Computed values

NbW3S8 [#187], +1.2% biaxial strain in the (0001) plane by PBE+D3(BJ) => cell volume per atom 18.0 Å³/atom
gamma-HMnO2 [P21/c], at 4 GPa by PBE+U => magnetic moment 0.00 μB/atom
Co3InN [Pm-3m], +2% uniaxial strain along [111] by RPBE => cell volume per atom 11.8 Å³/atom
Si4C3Ge [P-43m] by GGA-PBE => cell volume per atom 12.9 Å³/atom
GeSi2 [#164], -2.4% biaxial strain in the (0001) plane by Tersoff (force field) => E_strain 15.90 meV per atom, ⟨σ∥⟩ (tension positive) -5.223 GPa
SrLa2SnO6 [#155] by PW91 (remark: doubtful) => directional harmonic mean hole mass ⟨1/mh*⟩⁻¹ 2.926 m_e
Ag2TaNbO6 [#146], +1.6% biaxial strain in the (11-20) plane by r²SCAN => cell volume per atom 12.4 Å³/atom
rutile TiO2 [#136] by MACE-MPA-0+D3(BJ) (machine-learned potential) => elastic modulus C44 110.5 GPa, Voigt-Reuss-Hill Poisson ratio ν_VRH 0.293, longitudinal wave speed cL in a polycrystal 8.995 km s⁻¹, isotropic aggregate VS 4.865 km s⁻¹, Debye temperature from elastic wave velocities 738.7 K; vs lab value: C44 = 124.4 GPa (rutile, single crystal, 298 K, adiabatic), Poisson's ratio = 0.278 (rutile, single crystal, 298 K, Hill average from single-crystal constants, ultrasonic pulse), longitudinal speed of sound = 9.21 km/s (rutile, isotropic polycrystalline average), transverse speed of sound = 5.137 km/s (rutile, single crystal, 298 K, Hill average from single-crystal constants, ultrasonic pulse), Debye temperature = 726 K (rutile, derived from elastic constants)
Ga8Se7S [#156], -1% biaxial strain in the (0001) plane by PBE+D3(BJ) => calculated direct band gap 1.039 eV
thortveitite-type Cd2As2O7 by PBE+D3(BJ) => directional harmonic mean hole mass ⟨1/mh*⟩⁻¹ 1.635 m_e
TeMoO6, 2D form by PET-MAD-S 1.6 (machine-learned potential) => lowest optical phonon frequency at Γ (imaginary shown as negative) 75.74 1/cm
TiWAl [Fmm2], -2.4% uniaxial strain along [010] by GGA-PBE => calculated band gap 0.00 eV
MgCd2HgTe4 [#6], -1.5% uniaxial strain along [010] by GGA-PBEsol => longest Hg–X distance (X = first-shell neighbor) 2.825 Å, average transverse strain 0.516 %
SrBaF4 [#123] by r²SCAN => CBM effective mass 0.59 m_e
Mg4SSeTe2 [Cm] by GGA-PBEsol => cell volume per atom 28.5 Å³/atom
MgGeN2 [#122] by GGA-PBEsol => bulk modulus B0 157 GPa